Computed values

| crystal | symmetry | method | result |
|---|---|---|---|
| NaH₃As₂O₇ | C2/m | r2SCAN meta-GGA | energy offset between the first and second valence bands 0.01 eV |
| C₉H₁₅N₅O₃ | P-1 | r²SCAN+rVV10 shifted to the HSE06 gap | n∞ 1.76; high-frequency relative permittivity 3.11; refractive index n (λ = 589 nm) 1.82; long-wavelength birefringence 0.459; 589 nm birefringence 0.553; Abbe coefficient 17 |
| Ag₇SeS₂F₂ | Imm2 | r2SCAN meta-GGA | C_abs/V of a small sphere in water (400–700 nm) 7.4 μm²/μm³; C_abs/V of a small sphere in water (700–1350 nm) 8.9 μm²/μm³ |
| CaRhAsF | P4/nmm | r2SCAN meta-GGA | C_abs/V of a small sphere in water (400–700 nm) 13 μm²/μm³; C_abs/V of a small sphere in water (700–1350 nm) 9.6 μm²/μm³ |
| ordered TlBa₀.₅Ca₀.₅Cl₃ | P2₁/c | r²SCAN+rVV10 | theoretical band gap 4.6 eV |
| RbAuP | Cmce | r²SCAN+rVV10 | nearest-neighbour P–P distance 2.26 angstrom; minimum gold–phosphorus bond distance d_min 2.38 angstrom; minimum rubidium–phosphorus bond distance d_min 3.31 angstrom |
| Sr₂LaPaP₄ | P2/m | r²SCAN+rVV10 | electron effective mass along an axis tilted 3 degrees from [101] 0.30 mₑ; effective mass of electrons along the crystallographic b axis 0.35 mₑ; electron effective mass along an axis tilted 3 degrees from [10−1] 1.6 mₑ |
| Cs₂CeCl₆ | P-3m1 | r²SCAN+rVV10 | energy above hull (E_hull) 0.0 meV/atom; cohesive energy Ec 3.96 eV atom⁻¹; density 3.60 g cm⁻³ |
| LaY₂Pt | Cmcm | r2SCAN meta-GGA | heat of formation -0.7 eV atom⁻¹ |
| CaAgZnGa₂ | I-4m2 | r2SCAN meta-GGA | 4p-projected electron count per Ga site in the occupied bands 3.0; mean energy of the filled gallium 4p states measured from the Fermi level -2.53 eV |
| Mg5Pt6Sn | Cmmm | r2SCAN meta-GGA | L* (CIELAB colour) 79; redness (a*) 2; b* (CIELAB color) 0.00; C*ab 2 |
| FrYbI₃ | Cmcm | r²SCAN+rVV10 | average Fr Bader charge 0.82 e; average Yb Bader charge 1.49 e; average I Bader charge -0.77 e |